First-principles data

Ru (Im-3m, No. 229) / EAM (force field) / E − E_hcp 216.3 meV/atom
RhCo2Sn (P4/mmm, No. 123) / GGA-PBEsol / longitudinal sound velocity v_l (polycrystalline) 5.186 km s⁻¹ / isotropic aggregate V_S 2.528 km s⁻¹ / θ_D^el 355.6 K